r²SCAN gives a Ba-for-Zr substitution in Zr$_2$Si (space group I4/mcm) (1 in 16) a D(E) averaged from about 0.4 eV below to about 0.4 eV above E$_F$ of 0.636 states/eV per atom. GGA-PBEsol predicts that CuS2 (space group R-3m) has a D(E) averaged from about 0.4 eV below to about 0.4 eV above E$_F$ of 0.385 states/eV per atom. LDA gives a neutral Co-on-Ni antisite defect (site 1 of 4) in Al$_6$Ni$_4$CoIr (space group I4mm) (24-atom cell) a D(E) averaged from about 0.4 eV below to about 0.4 eV above E$_F$ of 0.500 states/eV per atom, a total magnetic moment per cell of 0.001 μB and a maximum local spin moment of 0.001 μB. r²SCAN gives a neutral Sn-on-Rh antisite defect (site 1 of 3) in SnGa$_3$Rh$_4$Sr$_2$ (space group P-4m2) (30-atom cell) a D(E) averaged from about 0.4 eV below to about 0.4 eV above E$_F$ of 0.479 states/eV per atom. LDA gives RuCs$_2$Cl$_5$Br (space group I4mm) a D(E) averaged from about 0.4 eV below to about 0.4 eV above E$_F$ of 0.493 states/eV per atom, a spin polarization around the Fermi energy of -79.52 % and a maximum local spin moment of 1.364 μB. GGA-PBEsol gives Y6Rh5Ga (space group Immm) a D(E) averaged from about 0.4 eV below to about 0.4 eV above E$_F$ of 0.552 states/eV per atom, a VRH shear modulus G of 37.67 GPa, a Young's modulus (Voigt–Reuss–Hill average) of 101.5 GPa, a Voigt-Reuss-Hill Poisson ratio ν$_{VRH}$ of 0.347, a longitudinal sound speed in the polycrystalline material of 4.544 km s⁻¹ and an aggregate shear-wave velocity V$_S$ of 2.198 km s⁻¹. optPBE-vdW gives ordered Hf$_{0.25}$Ti$_{0.75}$Se$_2$ (space group P-3m1) a D(E) averaged from about 0.4 eV below to about 0.4 eV above E$_F$ of 0.323 states/eV per atom and a ΔE$_{mix}$ vs. P-3m1 HfSe$_2$ and P-3m1 TiSe$_2$ of 11.49 meV per atom. r²SCAN gives a neutral W vacancy (next to 4 Mo and 4 W) in MoW$_2$ (space group Cmmm) (24-atom cell) a D(E) averaged from about 0.4 eV below to about 0.4 eV above E$_F$ of 0.557 states/eV per atom. r²SCAN predicts that IrSc$_2$ (space group Fd-3m) has a D(E) averaged from about 0.4 eV below to about 0.4 eV above E$_F$ of 0.766 states/eV per atom. WC predicts that NiPdSi$_2$ (space group P2$_1$/m) has a D(E) averaged from about 0.4 eV below to about 0.4 eV above E$_F$ of 0.312 states/eV per atom. HISS predicts that AlRu$_4$Ti$_3$ (space group Fmmm) has a D(E) averaged from about 0.4 eV below to about 0.4 eV above E$_F$ of 0.311 states/eV per atom. LDA gives a Sb-for-Mg substitution (11-fold site) in β′-Mg$_9$Si$_5$ (1 in 18) a D(E) averaged from about 0.4 eV below to about 0.4 eV above E$_F$ of 0.188 states/eV per atom.